Compound  Space group  Functional  net magnetic moment μ [μ_B/atom]
Rb2TiCl4F2  C2/m  r2SCANh  0.00